Computed values

bare Ru(0001), surface Ru atom (bonded to 9 Ru, and to N and Ti of the adsorbate; 0.1 Å above the adsorbate-free surface's top heavy atom; one of 2 alike) beside the adsorbed product of the step Ti(NMe2)3* → Ti(NMe2)2* + NMe2* (earlier: Ti(NMe2)4 dissociates at its bond to NMe2), coverage 0.99 per nm² by RPBE ΔSCF on r²SCAN+rVV10 geometries (remark: its lab check passed, but had no case like this; the product may have lower forms) -> Ru 3d5/2 XPS peak position on a Fermi-referenced binding-energy scale calibrated with one measured line 279.81 eV, E$_{B}$(Ru 3d5/2) − E$_{B}$(substrate Ru 3d5/2) -0.19 eV
bare RuAl(110), surface Ru atom (bonded to H, 6 Al and 4 Ru, and to C of the adsorbate; 0.2 Å above the adsorbate-free surface's top heavy atom; one of 2 alike) beside intact adsorbed (benzene)(1,3-cyclohexadiene)ruthenium, coverage 1.00 per nm² by r²SCAN ΔSCF on r²SCAN+rVV10 geometries (remark: its lab check passed, but had no case like this; partly dissociated, with a bond stretched by over 18%; its calibration, in a metal, may not carry over; at best metastable, as a reacted form is lower) -> Ru 3d5/2 XPS peak position on a Fermi-referenced binding-energy scale calibrated with one measured line 278.93 eV